With r2SCAN+rVV10, we obtain for ZrCp(NMe2)3 adsorbed on bare MgO(100) (coverage 0.71 per nm², intact) (remark: a bond of the surface opens) an adsorption-induced deformation energy of the surface of 1.07 eV, an adsorbate preparation energy of 1.74 eV, an interaction energy of adsorbate and substrate frozen in their adsorbed geometries of -4.03 eV and a nonlocal dispersion component of E<sub>ads</sub> of -0.90 eV.
Calculations on O<sub>2</sub> bound to hydroxylated monoclinic HfO<sub>2</sub>(-111), areal OH densities: terminal 2.3/nm², bridging 2.3/nm² (non-dissociative adsorption, θ = 0.76 nm⁻²) with r2SCAN+rVV10 yield an adsorption-induced deformation energy of the surface of 0.01 eV, an adsorbate preparation energy of 0.00 eV, an interaction energy of adsorbate and substrate frozen in their adsorbed geometries of -0.31 eV, a nonlocal dispersion component of E<sub>ads</sub> of -0.14 eV, a ΔE<sub>ZPE</sub> on adsorption of 0.03 eV and a highest normal-mode wavenumber of the adsorbate in the harmonic approximation of 1613 cm⁻¹.
Calculations on SiHCl<sub>3</sub> on an amorphous SiO<sub>2</sub> film surface with [OH] = 4.1 nm⁻² (non-dissociative adsorption, θ = 0.69 nm⁻²) with r2SCAN+rVV10 (remark: one small patch, and a learned potential made the glass; the surface is metastable, as it has a lower form) yield an adsorption-induced deformation energy of the surface of 0.01 eV, an adsorbate preparation energy of 0.01 eV, an interaction energy of adsorbate and substrate frozen in their adsorbed geometries of -0.65 eV, a nonlocal dispersion component of E<sub>ads</sub> of -0.39 eV, a ΔE<sub>ZPE</sub> on adsorption of 0.01 eV and a highest normal-mode wavenumber of the adsorbate in the harmonic approximation of 2325 cm⁻¹.
Calculations on 1-dimethylamino-2-methyl-2-propanol adsorbed on hydroxylated α-Al2O3(0001), with 15.3 bridging OH per nm² (non-dissociative adsorption, θ = 0.73 nm⁻²) with r2SCAN+rVV10 yield an adsorption-induced deformation energy of the surface of 0.08 eV, an adsorbate preparation energy of 0.14 eV, an interaction energy of adsorbate and substrate frozen in their adsorbed geometries of -1.33 eV and a nonlocal dispersion component of E<sub>ads</sub> of -0.46 eV.
Calculations on trisilylamine adsorbed on Si(100)-(2×1), with one OH and one H on each dimer, and every OH on the same side of the row (coverage 0.85 per nm², intact) with r2SCAN+rVV10 yield an adsorption-induced deformation energy of the surface of 0.03 eV, an adsorbate preparation energy of 0.10 eV, an interaction energy of adsorbate and substrate frozen in their adsorbed geometries of -0.72 eV and a nonlocal dispersion component of E<sub>ads</sub> of -0.33 eV.
Calculations on atomic N adsorbed on Ru(0001), with a quarter layer of O in hcp hollows (2×2) (0.99 adsorbates per nm²) with r2SCAN+rVV10 yield an adsorption-induced deformation energy of the surface of 0.34 eV, an interaction energy of adsorbate and substrate frozen in their adsorbed geometries of -5.65 eV, a nonlocal dispersion component of E<sub>ads</sub> of -0.14 eV, a ΔE<sub>ZPE</sub> on adsorption of 0.10 eV and a highest normal-mode wavenumber of the adsorbate in the harmonic approximation of 587 cm⁻¹.
Calculations on hydroxylated bixbyite In<sub>2</sub>O<sub>3</sub>(111) (3.4 bridging OH per nm²) with adsorbed BCl<sub>3</sub> (non-dissociative adsorption, θ = 0.56 nm⁻²) with r2SCAN+rVV10 yield an adsorption-induced deformation energy of the surface of 0.78 eV, an adsorbate preparation energy of 2.18 eV, an interaction energy of adsorbate and substrate frozen in their adsorbed geometries of -5.45 eV, a nonlocal dispersion component of E<sub>ads</sub> of -0.39 eV, a ΔE<sub>ZPE</sub> on adsorption of 0.03 eV and a highest normal-mode wavenumber of the adsorbate in the harmonic approximation of 1021 cm⁻¹.
With r2SCAN+rVV10, we obtain for Zr(NMe2)4 adsorbed on Ir(111), with a quarter layer of O in fcc hollows (2×2) (non-dissociative adsorption, θ = 0.98 nm⁻²) an adsorption-induced deformation energy of the surface of 0.75 eV, an adsorbate preparation energy of 3.05 eV, an interaction energy of adsorbate and substrate frozen in their adsorbed geometries of -7.67 eV and a nonlocal dispersion component of E<sub>ads</sub> of -1.53 eV.
With r2SCAN+rVV10, we obtain for N<sub>2</sub> adsorbed on a bare TiSi<sub>2</sub> (C54) (001) slab (non-dissociative adsorption, θ = 0.64 nm⁻²) (remark: the thin slab distorts; the surface is metastable, as it has a lower form; a bond of the surface opens) an adsorption-induced deformation energy of the surface of 1.28 eV, an adsorbate preparation energy of 3.87 eV, an interaction energy of adsorbate and substrate frozen in their adsorbed geometries of -6.10 eV, a nonlocal dispersion component of E<sub>ads</sub> of -0.17 eV, a ΔE<sub>ZPE</sub> on adsorption of 0.07 eV and a highest normal-mode wavenumber of the adsorbate in the harmonic approximation of 978 cm⁻¹.
With r2SCAN+rVV10, we obtain for H<sub>2</sub>O/W(110), clean surface (non-dissociative adsorption, θ = 0.88 nm⁻²) an adsorption-induced deformation energy of the surface of 0.08 eV, an adsorbate preparation energy of 0.01 eV, an interaction energy of adsorbate and substrate frozen in their adsorbed geometries of -0.95 eV, a nonlocal dispersion component of E<sub>ads</sub> of -0.15 eV, a ΔE<sub>ZPE</sub> on adsorption of 0.08 eV and a highest normal-mode wavenumber of the adsorbate in the harmonic approximation of 3753 cm⁻¹.
With r2SCAN+rVV10, we obtain for O<sub>3</sub> on bare tetragonal rutile SnO<sub>2</sub>(110) (non-dissociative adsorption, θ = 0.78 nm⁻²) an adsorption-induced deformation energy of the surface of 0.83 eV, an adsorbate preparation energy of 0.56 eV, an interaction energy of adsorbate and substrate frozen in their adsorbed geometries of -2.61 eV, a nonlocal dispersion component of E<sub>ads</sub> of -0.24 eV, a ΔE<sub>ZPE</sub> on adsorption of 0.06 eV and a highest normal-mode wavenumber of the adsorbate in the harmonic approximation of 1092 cm⁻¹.
With r2SCAN+rVV10, we obtain for hydroxylated bixbyite Y<sub>2</sub>O<sub>3</sub>(111) (3.1 bridging OH per nm²) with adsorbed N<sub>2</sub>H<sub>4</sub> (non-dissociative adsorption, θ = 0.52 nm⁻²) an adsorption-induced deformation energy of the surface of 0.25 eV, an adsorbate preparation energy of 0.06 eV, an interaction energy of adsorbate and substrate frozen in their adsorbed geometries of -1.59 eV, a nonlocal dispersion component of E<sub>ads</sub> of -0.21 eV, a ΔE<sub>ZPE</sub> on adsorption of 0.08 eV and a highest normal-mode wavenumber of the adsorbate in the harmonic approximation of 3516 cm⁻¹.